Calculated properties

InWO<sub>4</sub>F in C2/c
functional: r2SCAN meta-GGA
density: 5.55 g/cm³
energy above competing phases: 23 meV/atom
cohesive energy: 5.52 eV/atom

MnReAsO<sub>7</sub> in P-3
functional: r²SCAN+U+rVV10
formation energy: -1.7 eV per atom

Ca3MgAl8 in P-4m2
functional: r2SCAN meta-GGA
volume: 21 Å³ per atom

TaRe2 in I4/mmm
functional: r2SCAN meta-GGA
magnetic moment: 0.0 μB per atom

Ca<sub>10</sub>As<sub>2</sub>S<sub>7</sub> in Cmc2<sub>1</sub>
functional: r2SCAN meta-GGA
magnetic moment: 0.0 μB per atom

KNa2As in Pmmn
functional: HSEsol
formation energy: -0.4 eV per atom

Ca<sub>2</sub>LaPI<sub>4</sub> in P3m1
functional: r2SCAN meta-GGA
density: 4.08 g/cm³
energy above competing phases: 44 meV/atom
cohesive energy: 3.87 eV/atom

Tl7RuP8O16F16 in C2/m
functional: r²SCAN+rVV10
volume: 16 Å³ per atom

CuTaO<sub>3</sub> (10-10) surface in R-3c
functional: r²SCAN+U+rVV10
ionization energy: 5.5 eV

VMo2CrAl6Si2 in P1
functional: r2SCAN meta-GGA
shear modulus: 80 GPa
Young's modulus: 198 GPa

CuInMo2O8 in P-1
functional: the study of doping limits (r²SCAN, against HSE06's band edges)
n-type doping limit below the conduction-band bottom: 1.38 eV

AgZnInSe<sub>3</sub> in Cm
functional: r²SCAN+rVV10
volume: 26 Å³ per atom